Computed values

We ran r²SCAN+U on TiV9O25 (space group P1) and found that its enthalpy of formation is -2.31 eV/atom.

We ran r²SCAN on HoIr2P2 (space group I4/mmm) and found that its enthalpy of formation is -0.96 eV/atom.

When La2TbAu2As4 (space group C2/m) (spin-unpolarized) is calculated with r²SCAN, the enthalpy of formation is -1.20 eV/atom.

When InMoF6 (space group R-3) is calculated with HSE06, the enthalpy of formation is -2.60 eV/atom.

When potassium hydroxide (KOH) (space group Cmcm) is calculated with r²SCAN, the enthalpy of formation is -1.42 eV/atom. Measurements on KOH (P21/m) find a formation enthalpy of -424.8 kJ/mol (298 K).

When silicon ditelluride (SiTe2) (space group P2_1/c) is calculated with r²SCAN+rVV10, the enthalpy of formation is -0.07 eV/atom.

We ran r²SCAN+rVV10 on KZr4In3 (space group P-4m2) and found that its enthalpy of formation is -0.21 eV/atom.

We ran r²SCAN+U on BeCo2Al6O12 (space group P-3m1) and found that its enthalpy of formation is -2.98 eV/atom.

We ran r²SCAN+rVV10 on VSbO5 (space group P4_12_12) and found that its enthalpy of formation is -2.01 eV/atom.

When ReRh (space group Pnma) is calculated with r²SCAN, the enthalpy of formation is -0.18 eV/atom.

When PbSn2GeTe4 (space group R3m) is calculated with r²SCAN+rVV10, the enthalpy of formation is -0.26 eV/atom.

We ran r²SCAN on Ca4CdS5 (space group R-3m) and found that its enthalpy of formation is -2.11 eV/atom.